Calculated properties

With PET-MAD-S 1.6 (machine-learned potential), we obtain for CaSnS3 (space group Cmcm) a bulk modulus of 66 GPa.